Simulation summary

[r²SCAN+rVV10] 2H-WSe2 [P63/mmc], interstitial Pt: distance from the Pt atom to its nearest neighbour, Se (charge 0) = 2.31 Å